Q: What does PBEsol on HSE06 geometries give for Zr on Al's site in alpha-Al2O3 in R-3c (charge 0, spin 1/2, about C1 symmetry, nucleus: Al with 6 O at 1.84 to 2.01 Å, 3.5 Å from the atom with the most spin)?
A: The quadrupole coupling eQVzz/h of ²⁷Al is -5.84 MHz and the net spin on the atom (in its Voronoi cell) is 0.006 electrons.

Task: estimate the DD-PBE0 on HSE06 geometries result for C on N's site next to a vacancy of N in wurtzite AlN in P63mc (charge +3, spin 1/2, about Cs symmetry, nucleus: Al with 2 N at 1.80 Å and 1 C at 1.89 Å, 1.89 Å from the atom with the most spin).
Answer: quadrupole coupling eQVzz/h of ²⁷Al 32.4 MHz and net spin on the atom (in its Voronoi cell) -0.004 electrons

Task: estimate the HSE06 result for Al on Si's site next to Al on Si's site in α-quartz SiO2 in P3221 (charge -1, spin 1/2, about C1 symmetry, nucleus: Al with 4 O at 1.70 to 1.81 Å, part of the defect, 1.81 Å from the atom with the most spin).
Answer: quadrupole coupling eQVzz/h of ²⁷Al 9.74 MHz, field-gradient asymmetry η 0.09, net spin on the atom (in its Voronoi cell) -0.005 electrons, net s spin on the atom (in its PAW sphere) -0.003 electrons and net p spin on the atom (in its PAW sphere) -0.006 electrons

Q: What does PBEsol on HSE06 geometries give for the V_O–Al_Si complex in sinoite (disilicon dinitride oxide) (charge 0, spin 1/2, about C1 symmetry, nucleus: Al with 3 N at 1.79 to 1.80 Å, part of the defect, 3.14 Å from the atom with the most spin) (remark: this charge is never the stable one)?
A: The quadrupole coupling eQVzz/h of ²⁷Al is 19.7 MHz and the net spin on the atom (in its Voronoi cell) is 0.197 electrons.

Task: estimate the HSE06 result for the Au_Si–Al_Si complex in diamond cubic silicon (charge +1, spin 1/2, about Cs symmetry, nucleus: Al with 3 Si at 2.42 to 2.44 Å and 1 Au at 2.56 Å, part of the defect, 3.98 Å from the atom with the most spin).
Answer: quadrupole coupling eQVzz/h of ²⁷Al 18.6 MHz, field-gradient asymmetry η 0.12, net spin on the atom (in its Voronoi cell) 0.013 electrons, net s spin on the atom (in its PAW sphere) -0.001 electrons, net p spin on the atom (in its PAW sphere) 0.002 electrons and net d spin on the atom (in its PAW sphere) 0.003 electrons